Calculated properties

Formula & Space group & Functional & Remark & ΔE$_{mix}$ vs. Pmn21 AlBN$_{2}$ and Pmn21 ScBN$_{2}$ [meV per atom] \\
\hline
ScAlB2N4 & Pm & PBE & doubtful: it includes the strain energy of another functional's geometry & 140.4 \\